DFT results

With RPBE//r2SCAN+rVV10, we obtain for the reaction C8H17S* → C8H17* + S* at a full inhibitor layer of 1-octanethiol (bound by OctSH → C8H17S* + ½ H2; 5.7 per nm²) on clean (0001) surface of ruthenium (1.57 nm² surface unit cell) (remark: r2SCAN+rVV10 missed its lab check on layers' densities and losses; the products may lie far above their lowest places) an energy change of reaction, with the products still adsorbed of 0.68 eV.
Calculations on the reaction Ru(tmm)(CO)3 → Ru(tmm)(CO)2* + CO* (Ru(tmm)(CO)3 = tricarbonyl(trimethylenemethane)ruthenium) at a full inhibitor layer of iodoethane (bound by EtI → C2H5* + I*; 1.7 per nm²) on bare (100) face of TiN (1.78 nm² surface unit cell) with optB88-vdW//r2SCAN+rVV10 (remark: not checked against measurements) yield an energy change of reaction from isolated reactants to adsorbed products of -1.36 eV.
Calculations on the reaction Ru(PhEt)(Et-chd) → Ru(PhEt)* + Et-chd (Ru(PhEt)(Et-chd) = (1-ethyl-1,4-cyclohexadiene)(ethylbenzene)ruthenium) on bare amorphous HfO2 (1.19 nm² cell) with rev-vdW-DF2//r2SCAN+rVV10 (remark: not checked against measurements; one patch of a glass that a learned potential made) yield an energy change of reaction from isolated reactants to adsorbed products of -1.00 eV and a reaction energy from the separated reactants to the separated products of -0.24 eV.
Calculations on the reaction Si-H* + Ru(EtCp)2 → Si-Ru(EtCp)* + EtCpH (Ru(EtCp)2 = bis(ethylcyclopentadienyl)ruthenium) on Si0.5Ge0.5(100)-(2×1), with one H on each dimer atom (1.22 nm² cell) with optB88-vdW//r2SCAN+rVV10 (remark: not checked against measurements; one random arrangement of the alloy) yield an energy change of reaction from isolated reactants to adsorbed products of 0.63 eV, a reaction energy from the separated reactants to the separated products of 1.88 eV and an energy cost of desorbing the volatile by-product of 1.25 eV.
Calculations on the reaction C6H6O3P* + H* → PhPO3H2 at a full inhibitor layer of phenylphosphonic acid (bound by PhPO3H2 + OH* → PC6H6O3* + H2O; 3.4 per nm²) on amorphous SiO2 with 4.1 OH per nm² (1.45 nm² cell) with rev-vdW-DF2//r2SCAN+rVV10 (remark: r2SCAN+rVV10 missed its lab check on layers' densities and losses; one patch of a glass that a learned potential made; the slab has a lower form) yield an energy change of reaction, with the products still adsorbed of 2.01 eV, a ΔE_rxn to the separated products of 3.27 eV and an energy cost of desorbing the volatile by-product of 1.26 eV.
With HSE06-D3(BJ)//r2SCAN+rVV10, we obtain for the reaction [C2H5O]* + MoO2Cl2 → Cl* + [C2H5O]MoO2Cl at a full inhibitor layer of ethanol (bound by EtOH + OH* → C2H5O* + H2O; 3.4 per nm²) on a-MoO3 with 4.1 OH/nm² (Mo native oxide model) (1.46 nm² surface unit cell) (remark: not checked against measurements; one patch of a glass that a learned potential made) an energy change of reaction from isolated reactants to adsorbed products of -0.48 eV and a reaction energy from the separated reactants to the separated products of 0.22 eV.
Calculations on the reaction O-H* + Ru(tmm)(CO)3 → O-Ru(CO)3(tmm·H)* (Ru(tmm)(CO)3 = tricarbonyl(trimethylenemethane)ruthenium) at a full inhibitor layer of butanethiol (bound by BuSH + OH* → C4H9S* + H2O; 5.7 per nm²), less one molecule per cell, on Co native oxide surface model: wurtzite CoO(0001), 5.7 OH/nm², all bridging (1.40 nm² surface unit cell) with HSE06-D3(BJ)//r2SCAN+rVV10 (remark: not checked against measurements; other bonds change too) yield an energy change of reaction from isolated reactants to adsorbed products of 1.04 eV.
Calculations on the reaction [C2H6N]* + HfCl4 → Cl* + [C2H6N]HfCl3* at a full inhibitor layer of (dimethylamino)trimethylsilane (bound by SiMe3(NMe2) → SiC3H9* + C2H6N*; 1.2 per nm²) on (2×1)-O/W(110) with 1/2 ML of O at 3-fold sites (1.70 nm² surface unit cell) with r2SCAN+rVV10 (remark: not checked against measurements; other bonds change too) yield an energy change of reaction from isolated reactants to adsorbed products of -1.93 eV and a reaction energy from the separated reactants to the separated products of 0.31 eV.
Calculations on the reaction Si-H* + MoCl5 → Si-Cl* + MoHCl4 on Si(100)-2×1 fully covered by H–Si–Si–NH2 dimers with the same orientation along the row (1.18 nm² surface unit cell) with HSE06-D3(BJ)//r2SCAN+rVV10 (remark: not checked against measurements) yield an energy change of reaction from isolated reactants to adsorbed products of -1.21 eV, a reaction energy from the separated reactants to the separated products of -0.47 eV and an energy cost of desorbing the volatile by-product of 0.74 eV.
Calculations on the reaction RuO4 → RuO3* + O* at a full inhibitor layer of butyltrihydroxysilane (bound by Si(nBu)(OH)3 → SiC4H11O3* + ½ H2; 5.4 per nm²) on clean (111) surface of copper (1.48 nm² surface unit cell) with optB88-vdW//r2SCAN+rVV10 (remark: not checked against measurements; the inhibitors move aside, over an unknown barrier; the reference layer relaxed to a lower form) yield an energy change of reaction from isolated reactants to adsorbed products of 2.57 eV.
Calculations on the reaction HfCl4 → HfCl3* + Cl* at a full inhibitor layer of (dimethylamino)trimethylsilane (bound by SiMe3(NMe2) → SiC5H14N* + ½ H2; 2.0 per nm²) on clean (111) surface of rhodium (0.99 nm² surface unit cell) with r2SCAN+rVV10 (remark: not checked against measurements; r2SCAN+rVV10's magnetism here may be an artefact; the inhibitors move aside, over an unknown barrier) yield an energy change of reaction from isolated reactants to adsorbed products of -1.47 eV.
With r2SCAN+rVV10, we obtain for the reaction Cl* + MoF6 → F* + MoF5Cl on β-Si3N4(0001) with 6.0 Cl and 6.0 NH per nm² (1.50 nm² cell) (remark: not checked against measurements) an energy change of reaction from isolated reactants to adsorbed products of -0.72 eV, a reaction energy from the separated reactants to the separated products of -0.39 eV and an energy cost of desorbing the volatile by-product of 0.33 eV.
With r2SCAN+rVV10, we obtain for the reaction Hf(NMe2)4 → HfC6H18N3* + C2H6N* (Hf(NMe2)4 = tetrakis(dimethylamido)hafnium) at a full inhibitor layer of aniline (bound by aniline → C6H6N* + ½ H2; 3.9 per nm²), less one molecule per cell, on Mo(110), with half a layer of O in threefold hollows (2×1) (1.82 nm² cell) (remark: not checked against measurements; the inhibitors move aside, over an unknown barrier) an energy change of reaction from isolated reactants to adsorbed products of -0.24 eV.
Calculations on the reaction Ge-H* + SiCl4 → Ge-Cl* + SiHCl3 on Ge(100)-(2×1):H with one H per dimer atom (1.28 nm² surface unit cell) with ωB97M-V//r2SCAN+rVV10 (remark: not checked against measurements) yield an energy change of reaction from isolated reactants to adsorbed products of -0.24 eV, a reaction energy from the separated reactants to the separated products of 0.09 eV and an energy cost of desorbing the volatile by-product of 0.33 eV.